Calculated properties

* VMnFeGa (P-43m): SevenNet-0 (machine-learned potential) shear sound speed (polycrystalline) 2.278 km s⁻¹, θ_D from the mean sound velocity 336.1 K
* MnCo5Tl6 (Cmmm): PET-OMat-S (machine-learned potential) incompressibility 114 GPa
* WMo2CrC4 (Cm): SCAN (remark: doubtful: it includes the strain energy of another functional's geometry) formation energy from the elements -0.1 eV atom⁻¹
* GaB2NSb2 (P3m1): HSE cell volume per atom 16 Å3/atom
* KTlZn2As2 (P-3m1): SevenNet-l3i5 (machine-learned potential) formation energy from the elements -0.3 eV atom⁻¹
* HfV4Mo (Cmmm): GGA-PBEsol electronic density of states near the Fermi level (within about 0.2 eV) 1.240 states/eV per atom, G_VRH 62.35 GPa, VRH-averaged elastic modulus E 167.8 GPa, isotropic Poisson ratio (VRH) 0.345, isotropic aggregate V_P 5.412 km s⁻¹, shear sound speed (polycrystalline) 2.630 km s⁻¹
* In5P2Bi2Sb (C2), +1.5% biaxial strain in the (001) plane: optB88-vdW calculated band gap 0.0 eV
* SrHOBr (P6_3mc): r²SCAN formation energy from the elements -2.3 eV atom⁻¹